Simulation summary

With r2SCAN+rVV10//rev-vdW-DF2, we obtain for CH3C(C)C(C)CH* + O* -> CH2C(C)C(C)CH* + OH* on Ru (10-11) (remark: the same calculation in rev-vdW-DF2 missed its lab check; the barrier may be too low, as DFT didn't follow the whole path) an E_TS − E_IS, with the reactants adsorbed separately as the initial state of 1.34 eV.

With RPBE//rev-vdW-DF2, we obtain for CH2CHCH2* + O* -> CH2CCH2* + OH* on Mo (321) an E_TS − E_IS, with the reactants adsorbed separately as the initial state of 1.84 eV.

With rev-vdW-DF2, we obtain for CHCHCCHC* + O* -> CCHCCHC* + OH* on Rh (111) (remark: this method missed its lab check) an E_TS − E_IS, with the reactants adsorbed separately as the initial state of 1.69 eV.